DFT results

With vdW-DF-cx, we obtain for Pd<sub>2</sub>AsTe(100) surface [P2<sub>1</sub>/c, no. 14] (8.1 Å thick) a work function of 4.76 eV. Calculations on the (11-20) surface of Zr2GaC [R-3m] (4.9 Å film) with LDA yield a work function of 3.65 eV. Calculations on a two-dimensional crystal of AgBrCl with HSE06 (remark: doubtful: the run may have ended in a false, metastable or unconverged electronic or spin state) yield a work function of 6.95 eV. Calculations on the (100) surface of Mg2LaPt2 [I4/mmm] (10.2 Å film) with r²SCAN+SOC yield a work function of 3.50 eV. Calculations on a (001) film of Y5AuTe4 (about 9 Å thick (on the ordered crystal's own axes), with Sc for the outermost Y) with HSE06 yield a work function of 3.20 eV. With AM05, we obtain for a film with its surfaces parallel to the (110) planes of CuAuPd<sub>4</sub> (~12 Å thick, outermost Au replaced by Cd) (remark: doubtful) a work function of 4.81 eV. Calculations on the (101) surface of Ta3B2 [P4/mbm] (5.8 Å film) with r²SCAN yield a work function of 3.88 eV. Calculations on NiFe<sub>3</sub>Mn(11-20) surface [R3m, no. 160] (4.8 Å thick) with r²SCAN (remark: doubtful) yield a work function of 4.05 eV. Calculations on PtRb<sub>2</sub>Te<sub>2</sub>(100) surface [Immm, no. 71] (8.0 Å thick) with PBEsol (remark: doubtful) yield a work function of 3.36 eV. Calculations on Ni<sub>2</sub>Ti(10-10) surface [P6<sub>3</sub>/mmc, no. 194] (8.1 Å thick) with HSE03 yield a work function of 4.04 eV. Calculations on MoW<sub>4</sub>Ta(001) surface [P2<sub>1</sub>/m, no. 11] (15.5 Å thick) with MS-PBEl yield a work function of 3.77 eV. With r²SCAN+SOC, we obtain for Cu<sub>2</sub>AuSiS<sub>4</sub>(100) surface [I-42m, no. 121] (13.4 Å thick) a work function of 6.21 eV. With vdW-DF2, we obtain for a film with its surfaces parallel to the (010) planes of Ga<sub>3</sub>NiMg<sub>2</sub> (about 8 Å thick, orientation given in the ordered crystal's axes, with indium in place of the outermost magnesium) a work function of 4.39 eV. With BEEF-vdW, we obtain for the (100) surface of Ti7Rh [Immm] (7.7 Å film) a work function of 3.65 eV. With PBEsol, we obtain for TlHg<sub>2</sub>WF<sub>6</sub>(010) surface [Immm, no. 71] (7.8 Å thick) a work function of 3.68 eV. Calculations on InAg<sub>2</sub>MgBa(100) surface [I-4m2, no. 119] (4.5 Å thick) with r²SCAN yield a work function of 2.83 eV. Calculations on the (110) surface of YNb2Ru3 [P4/mmm] (8.9 Å film) with MS1 yield a work function of 3.95 eV. Calculations on IrUSi<sub>3</sub>(100) surface [I4mm, no. 107] (8.2 Å thick) with r²SCAN yield a work function of 4.19 eV. Calculations on PtMo(101) surface [P4/mmm, no. 123] (6.8 Å thick) with HSE06 yield a work function of 5.24 eV. Calculations on a two-dimensional crystal of TaZrHfS<sub>6</sub> [P312, no. 149] (1L) with vdW-DF-cx yield a work function of 5.38 eV. Calculations on a (100) slab of Cu2 Ge2 Pr1 [I4/mmm, No. 139] (t_film = 4.1 Å) with PBEsol yield a work function of 4.09 eV. With rMS-RPBEl, we obtain for Cr<sub>2</sub>LaP<sub>2</sub>(101) surface [I4/mmm, no. 139] (3.6 Å thick) (remark: doubtful) a work function of 4.01 eV. With HSE06, we obtain for Ga<sub>4</sub>Pt<sub>2</sub>RhBa(10-10) surface [R-3m, no. 166] (6.1 Å thick) a work function of 3.78 eV. Calculations on ReSeTe(110) surface [F-43m, no. 216] (9.0 Å thick) with HSE06 yield a work function of 5.05 eV.